DFT results

r2SCAN gives monoclinic CmAsS (P21/m, no. 11) a bandgap calculated with spin–orbit coupling (SOC) of 0.00 eV. r2SCAN gives hexagonal YPt2Ga intermetallic (P63/mmc, no. 194) a bandgap calculated with spin–orbit coupling (SOC) of 0.00 eV.